Computed values

Ga$_{15}$Ag$_{16}$SbTe$_8$S$_{24}$ (P1, No. 1) was studied in r²SCANh, where its calculated band gap with spin-orbit coupling equals 1.81 eV, its density equals 5.12 g/cm³ and its energy above competing phases equals 44 meV/atom.
Within r²SCANh, SnCd$_7$Ag$_{16}$Si$_8$S$_{32}$ (Cm, No. 8) is found to have a calculated band gap with spin-orbit coupling of 2.15 eV, a density of 4.50 g/cm³ and an energy above competing phases of 9 meV/atom.
Zn$_{31}$CaO$_{16}$Se$_{16}$ (C2, No. 5) was studied in r²SCANh, where its calculated band gap with spin-orbit coupling equals 1.82 eV, its density equals 5.63 g/cm³ and its energy above competing phases equals 117 meV/atom.
Al$_{24}$Ga$_7$ScN$_{32}$ (Cm, No. 8) was studied in r²SCANh, where its calculated band gap with spin-orbit coupling equals 5.00 eV, its density equals 3.96 g/cm³ and its energy above competing phases equals 24 meV/atom.
Ta$_{15}$Sr$_8$AsO$_{48}$ (P1, No. 1) was studied in r²SCANh, where its calculated band gap with spin-orbit coupling equals 4.59 eV, its density equals 7.58 g/cm³ and its energy above competing phases equals 13 meV/atom.
BaCa3Ti4O12 (I4mm) was studied in HSE06, where its calculated band gap with spin-orbit coupling equals 3.64 eV.
Within HSE06, Ga$_5$Y$_9$S$_{21}$ (R3, No. 146) is found to have a calculated band gap with spin-orbit coupling of 2.59 eV.
Within HSE06, Zn$_{24}$V$_{15}$O$_{64}$As (Cm, No. 8) is found to have a calculated band gap with spin-orbit coupling of 4.33 eV.
Within HSE06, TiZr$_3$Ba$_4$O$_{12}$ (P4/mmm, No. 123) is found to have a calculated band gap with spin-orbit coupling of 3.32 eV.
Cd$_{16}$HgMg$_7$S$_{24}$ (Pm, No. 6) was studied in r²SCANh, where its calculated band gap with spin-orbit coupling equals 2.74 eV, its density equals 4.15 g/cm³ and its energy above competing phases equals 9 meV/atom.
Within HSE06, Al$_8$Ge$_7$SiO$_{28}$ (P1, No. 1) is found to have a calculated band gap with spin-orbit coupling of 5.75 eV, a density of 3.97 g/cm³ and an energy above competing phases of 16 meV/atom.
Within HSEsol, Cd$_3$Mg$_{12}$CaTe$_{16}$ (I$\bar{4}$3m, No. 217) is found to have a calculated band gap with spin-orbit coupling of 2.61 eV, a density of 4.16 g/cm³ and an energy above competing phases of 26 meV/atom.